Calculated properties

HSE06 on r2SCAN geometries gives an O atom (bonded to 3 In and 1 Ga; 3.37 Å from the defect) at an O vacancy holding one H (charge +1; as H on metal; the missing O was bonded to 3 In and 1 Ga; nearest metals In at 2.1 Å, In at 2.2 Å, Ga at 2.3 Å, In at 2.3 Å and Ga at 3.3 Å) in InGaZnO₄ in the amorphous phase (remark: such values missed their lab check; a learned potential made the glass) a ¹⁷O NMR quadrupolar coupling parameter C_Q of -2.12 MHz.